DFT results

1-dimethylamino-2-propanol adsorbed on α-cristobalite SiO2(101) with 4.9 single silanols per nm² (intact molecule, surface coverage 0.61 nm^-2) was studied in r²SCAN+rVV10, where its net QTAIM charge of the adsorbate equals 0.13 e and its ΔE_vac on adsorption equals -0.68 eV.